Sr3Sc2O5Br2 (space group I4/mmm) by r2SCAN meta-GGA => ΔH_f -3.3 eV/atom
AgCr(SO4)2 (space group C2/m) by r2SCAN+rVV10 => mass per unit volume 4.04 g/cc, signed distance to the hull of all other phases (positive above) -5 meV per atom, cohesive energy 4.54 eV/atom
Ba3Sr4O7 (space group Immm) by r2SCAN meta-GGA => calculated band gap 2.9 eV
Ti2W (space group P-3m1) by r2SCAN meta-GGA => maximum local moment m_max 0.44 μB, J_s 0.00 T, Fermi-level spin polarization magnitude 0.00 %, energy change from FM to the most stable non-FM ordering -11 meV per magnetic atom
FeB-type LaCu by r2SCAN meta-GGA => mean surface energy of the equilibrium morphology 0.97 J m⁻², Wulff area fraction of the main facet family 22 %, particle flatness (Wulff model) 1.027, elongation of the equilibrium morphology 1.07, equilibrium crystal shape (ECS) sphericity Ψ 0.95, 5 nm particle formation energy 0.024 eV/atom
TiS2 (space group R-3m), Cl on S's site by a hydrogen-like model (on r2SCAN+rVV10's band mass) (remark: a hydrogen-like estimate) => HSE06 donor charge transition level below the conduction band minimum 0.00 eV, deepest defect transition level measured from the nearer of the VBM and CBM (HSE06) 0.00 eV
Sr3P2 (space group I-42d) by r2SCAN+rVV10 => shear modulus 24 GPa, Young's modulus (Y) 60 GPa
AgPbBiTe3 (space group Imm2) by r2SCAN+rVV10 => total magnetic moment per atom 0.0 μB/atom
Zn3In2Te6 (space group R3), neutral tellurium vacancy defect by r2SCAN+rVV10 => vacancy-induced Δμ_tot 0.00 μB
SnTaS2 (space group P63/mmc), (0001) surface by r2SCAN meta-GGA => r²SCAN adsorption energy E_ads of molecularly adsorbed H2O -0.07 eV
pyrochlore gadolinium ruthenate, neutral oxygen vacancy defect by r2SCAN meta-GGA => vacancy-induced Δμ_tot 0.00 μB
SrCa26F54 (space group Fm-3m) by HSE06 hybrid DFT => calculated band gap 9.4 eV
CdAlSbTe (space group Pmn2_1) by an optimally tuned hybrid with spin-orbit coupling => calculated band gap 1.9 eV
TlPrTe4 (space group P4/nbm) by r2SCAN meta-GGA => cell volume per atom 35 A^3/atom
indium tellurate (space group P321), (11-21) face by r2SCAN meta-GGA (remark: may be polar) => surface energy per unit area 1.3 J m⁻²
UNiZn (space group P-62m), (11-21) face by RPBE => RPBE ΔE_ads(*H) -0.04 eV
Li2Ga2GeS6 (space group Fdd2) by r2SCAN meta-GGA => ΔH_f -0.9 eV/atom
Ag2GaTe3 (space group Cc) by r2SCAN, harmonic => minimum optical phonon frequency at q = 0 (r2SCAN, imaginary given as negative) 29 cm^-1, highest q = 0 phonon frequency from the analytic part of the r2SCAN dynamical matrix 204 cm^-1, lowest phonon frequency at cell-doubling wave vectors from r2SCAN (negative values denote imaginary modes) 23 cm^-1, wavenumber of the largest imaginary mode at the r²SCAN level (written as negative, 0 if absent) 0 cm^-1, ω_max (r2SCAN) 206 cm^-1, average phonon frequency ⟨ω⟩ calculated with r2SCAN 107 cm^-1
Ba3Ge5 (space group Cmcm), (111) face by r2SCAN meta-GGA => surface energy per unit area 0.5 J m⁻²
rhodium diarsenide (space group P2_1/c) by r2SCAN meta-GGA => shear modulus 92 GPa, Young's modulus (Y) 228 GPa
Mn10Ge3Si3 (space group P-62m) by r2SCAN meta-GGA => calculated band gap 0.0 eV
Pt4Cu5 (space group I4/mmm) by r2SCAN meta-GGA => mass per unit volume 15.32 g/cc, signed distance to the hull of all other phases (positive above) 40 meV per atom, cohesive energy 4.82 eV/atom, D(E_F) 0.66 per eV per atom
HfCuSi2 (space group P4/nmm), compare: mixture by LDA against the same mixture relaxed again => ΔE_LDA vs. competing-phase mixture -13 meV per atom
SrGe7N10 (space group Pc) by r2SCAN+rVV10 => total magnetic moment per atom 0.0 μB/atom
Mo2Si (space group I4/mcm), oxygen interstitial defect by r2SCAN meta-GGA => E_bind (single O interstitial) 0.88 eV, ΔV_rel(O_i) 9.7 Å^3, O-induced change in net cell magnetic moment (one atom added) 0.00 μB
vanadium(II) oxide (space group Pmmn) by HSE06 hybrid DFT => total magnetic moment per atom 0.0 μB/atom
Ca2Zn7 (space group R-3m) by r2SCAN meta-GGA => bulk modulus K 66 GPa
V8C7 (space group P4_332), dilute S dopant by r2SCAN meta-GGA => enthalpy of solution of S 1.34 eV, heat of solution of sulfur at its solubility limit 2.77 eV, relaxation volume of the S solute 9.6 Å^3
Sr7Cu8FeO16 (space group Fmm2) by r2SCAN+U => ΔH_f -1.8 eV/atom
Bi2AsS2 (space group C2/m) by vdW-DF3-opt2 => mass per unit volume 7.21 g/cc, signed distance to the hull of all other phases (positive above) 23 meV per atom
Zr3Si (space group P4_2/n), (310) face by DFT (PBEsol) => work function Φ 3.5 eV
Ta4NbGe3 (space group I4/mcm) by r2SCAN meta-GGA => shear modulus 117 GPa, Young's modulus (Y) 297 GPa